DFT results

Task: estimate the MACE-MPA-0 (machine-learned potential) result for ordered Cd<sub>2</sub>SnSe<sub>0.5</sub>Te<sub>2.5</sub> in #156.
Answer: lowest zone-center optical phonon frequency (negative if imaginary) 11.28 cm⁻¹

Q: What does DFT-HSE06 give for CaLaCo<sub>4</sub>As<sub>4</sub> in #123?
A: The lowest zone-center optical phonon frequency (negative if imaginary) is 75.06 cm⁻¹.

Task: estimate the PET-OMat-S (machine-learned potential) result for C15 UAl<sub>2</sub>.
Answer: lowest zone-center optical phonon frequency (negative if imaginary) 56.44 cm⁻¹

Task: estimate the DFT-HSE06 result for MgSnN<sub>2</sub> in #166.
Answer: lowest zone-center optical phonon frequency (negative if imaginary) 192.2 cm⁻¹

Q: What does MACE-MPA-0 (machine-learned potential) give for CsYbO<sub>2</sub> in #166 (remark: doubtful: it relaxed to a cell whose proportions differ from the given one's by over 8%)?
A: The lowest zone-center optical phonon frequency (negative if imaginary) is 52.45 cm⁻¹.

Task: estimate the DFT (LDA) result for MnS<sub>2</sub> in #42.
Answer: lowest zone-center optical phonon frequency (negative if imaginary) 253.1 cm⁻¹

Q: What does MACE-MPA-0 (machine-learned potential) give for LaPtPdIn in #186?
A: The lowest zone-center optical phonon frequency (negative if imaginary) is 44.23 cm⁻¹.

Q: What does rVV10 give for C<sub>4</sub>H<sub>4</sub>N<sub>6</sub>S<sub>2</sub> in #15 (at 8 GPa)?
A: The lowest zone-center optical phonon frequency (negative if imaginary) is 65.15 cm⁻¹.